Calculated properties

An O atom (bonded to 1 In, 1 Ga and 1 Zn; to 2 In and 1 Ga without the defect; 2.22 Å from the defect) at an O vacancy holding one H (charge +1; as H on metal; the missing O was bonded to 1 In and 3 Zn; nearest metals Zn at 1.9 Å, Zn at 2.3 Å, In at 2.6 Å, Zn at 2.9 Å and Ga at 3.2 Å) in amorphous InGaZnO4 (cooled at 270 K/ps) was studied in r2SCAN (remark: not checked against measurements; a learned potential made the glass; includes a lasting rearrangement of the glass; without the cell's charged background, about 0.2 eV higher per unit of positive charge; with the core hole its sign may differ), where its ΔE_B(O 1s, initial state) with respect to the pristine-film O average equals -0.47 eV and its initial-state O 1s core-level binding energy shift relative to the same atom in the defect-free structure equals -0.69 eV.